bismuth scandium oxide BiScO₄ [I4₁md] by r2SCAN -> shear modulus 75 GPa, Young's modulus 196 GPa
BiScS3 [R3c] by r2SCAN -> lattice thermal conductivity in its best direction at 300 K by the Boltzmann equation in r2SCAN 2.55 W/(m K)
NbNiAs2 [Pnma] by Meep, on r²SCAN -> contrast of the mask's dense lines 92.7 %, mask's difference in best focus between two pitches 8.5 nm
indium aluminum antimonide In₃AlSb₄ [P4̄3m] by G0W0 from r²SCAN -> complexity factor of the holes by G0W0 2.0, hole mass by G0W0, in the lightest direction 0.36 mₑ, hole mass by G0W0, in the heaviest direction 0.36 mₑ, assured complexity factor of the holes by G0W0 2.0, assured density-of-states mass of the holes by G0W0 0.57 mₑ
WSbAsO₆ [Amm2] by HSE06 -> volume 14.1 Å³/atom
calcium titanium oxide Ca₆TiO₈ [Fm3̄m] by HSE06 -> calculated least direct gap 5.25 eV, density 3.31 g/cm³, energy above competing phases 19 meV/atom
cesium tin selenide CsSnSe₃ [P1̄] by AMSET without the carriers' screening of phonons (r²SCAN's bands fitted to HSE06's, with spin-orbit coupling) -> mobility of holes at 900 K by AMSET 1 cm²/(V s), peak power factor with holes at 900 K by AMSET 1.9 μW/(cm K²), Seebeck coefficient with 10¹⁹ holes per cm³ at 900 K by AMSET 566 μV/K, peak figure of merit with holes at 900 K for an assumed lattice 0.16, mobility of holes at 900 K by AMSET along the second-best axis 1 cm²/(V s), rate at which polar phonons scatter holes in the pure crystal at 900 K 1019.5 per ps
hafnium vanadium boride HfVB₄ [P6/mmm] by r2SCAN -> volume 8.8 Å³/atom
zirconium copper silicide Zr₃Cu₄Si₂ [P6̄2m], (202̄1)-oriented surface by r2SCAN -> work function 4.01 eV
Fe8Al2Si [C2/m], (40-3) surface by r2SCAN -> surface energy 2.14 J/m2
magnesium titanium nitride MgTi₄N₅ [Immm] by r2SCAN -> spread of the superconducting gap over the Fermi surface in r2SCAN, with any correction for spin-orbit coupling 59 %, London penetration depth without defects in r2SCAN, with any correction for spin-orbit coupling 50 nm, coherence length without defects in r2SCAN, with any correction for spin-orbit coupling 54 nm, product of λ and the phonons' mean square energy in r2SCAN, with any correction for spin-orbit coupling 1155 meV², logarithmic mean energy of the phonons that couple in r2SCAN, with any correction for spin-orbit coupling 31.8 meV, thermodynamic critical field at 0 K 94 mT
LiScO2 [I41/amd] by r2SCAN -> bulk modulus 131 GPa
hexaindium heptasulfide [P2₁/m] by r2SCAN -> lattice thermal conductivity in its best direction at 300 K by the Boltzmann equation in r2SCAN 1.03 W/(m K)
cesium mercury scandium telluride CsHgScTe₃ [Cmcm] by r²SCAN+rVV10 -> density 6.06 g/cm³, energy above competing phases 4 meV/atom, cohesive energy 3.26 eV/atom
calcium aluminum silicide Ca₃Al₂Si₂ [Immm] by r²SCAN with the coupling to phonons -> Sommerfeld coefficient γ in r2SCAN 4.91 mJ/(mol K²)
CuAl₃Sb₂Te₂ [P4̄m2], (001)-oriented surface by r2SCAN -> ionization energy 5.46 eV
In2AlP3 [Pc], temperature: 300 by Boltzmann equation in PET-MAD, on a structure that the potential relaxed and DFT didn't -> share of the lattice thermal conductivity that is tunnelling between modes at 300 K by the Boltzmann equation in a learned potential 0.57 %, share of the heat-carrying phonons' scattering that is by four-phonon collisions at 300 K by the Boltzmann equation in a learned potential 8.8 %, free path beyond which half of the heat is carried at 300 K by the Boltzmann equation in a learned potential 490.5 nm, lattice thermal conductivity along a at 300 K by the Boltzmann equation in a learned potential 20.16 W/(m K), lattice thermal conductivity along b at 300 K by the Boltzmann equation in a learned potential 15.51 W/(m K), lattice thermal conductivity along c at 300 K by the Boltzmann equation in a learned potential 19.32 W/(m K)
ScCoSn intermetallic [Pnma] by r2SCAN -> shear modulus 52 GPa, Young's modulus 130 GPa
hafnium tantalum selenide HfTaSe [P4/nmm] by optB86b-vdW -> formation energy -0.77 eV/atom
Mg₂(BO₃)F [Pnma] by r2SCAN -> static dielectric constant 7.2
barium titanium niobium oxide BaTi₃Nb₄O₁₇ [Cmcm] by r²SCANh (remark: without LO-TO splitting) -> highest zone-center phonon frequency 927 cm-1
bismuth tantalate [P1̄] by r2SCAN -> shear modulus 59 GPa, Young's modulus 147 GPa
Cd₂SnSiAs₄ [I4̄] by r2SCAN -> lattice thermal conductivity in its best direction at 300 K by the Boltzmann equation in r2SCAN 6.31 W/(m K)
lutetium silver selenide LuAgSe₂ [P2₁2₁2₁] by AMSET without the carriers' screening of phonons (r²SCAN's bands fitted to HSE06's, with spin-orbit coupling) -> share of polar phonons in the pure crystal's scattering of holes at 600 K 99 %, ratio of the best axis's peak power factor with holes at 600 K by AMSET to the worst axis's at that doping 3.4, peak power factor with holes at 600 K by AMSET along the best axis 4.2 μW/(cm K²), conductivity with 10¹⁹ holes per cm³ at 600 K by AMSET 16 S/cm, mobility with 10¹⁹ holes per cm³ at 600 K by AMSET 10 cm²/(V s)
MnFeGaO4 [Imma], temperature: 300 by HSE06 (remark: without scattering by spins) -> lattice thermal conductivity in its best direction at 300 K by the Boltzmann equation in HSE06 16.60 W/(m K), mean lattice thermal conductivity with one isotope of each element at 300 K by the Boltzmann equation in HSE06 16.31 W/(m K), lattice thermal conductivity along a at 300 K by the Boltzmann equation in HSE06 16.20 W/(m K), lattice thermal conductivity along b at 300 K by the Boltzmann equation in HSE06 16.60 W/(m K), lattice thermal conductivity along c at 300 K by the Boltzmann equation in HSE06 15.95 W/(m K)
lithium antimonate [R3c] by r2SCAN -> shear modulus 111 GPa, Young's modulus 268 GPa
rock salt scandium monocarbide by r2SCAN -> logarithmic mean energy of the phonons that couple in r2SCAN 39.8 meV, London penetration depth without defects in r2SCAN 35 nm, coherence length without defects in r2SCAN 75 nm, spread of the superconducting gap over the Fermi surface in r2SCAN 57 %, product of λ and the phonons' mean square energy in r2SCAN 1172 meV²
aluminum monosulfide [R3m] by rev-vdW-DF2 -> density 2.25 g/cm³, energy above competing phases 21 meV/atom
Sc₂AgHg intermetallic [Fm3̄m] by Meep, on r²SCAN+rVV10 -> wire-grid extinction ratio at 365 nm 20.1 dB, wire-grid transmittance at 365 nm 67 %
barite-type rubidium perchlorate, (102)-oriented surface by r²SCAN+rVV10 -> surface energy 0.26 J/m2
barium lanthanum oxide Ba₃La₄O₉ [R3] by r²SCAN0, of the electrons alone, at long wavelengths -> birefringence 0.010, refractive index 1.891
silver bismuth telluride Ag₃BiTe₃ [R3̄] by r²SCAN with the gap of HSE06, with independent particles -> film's extinction coefficient k at 365 nm 3.20, film's refractive index n at 365 nm 1.81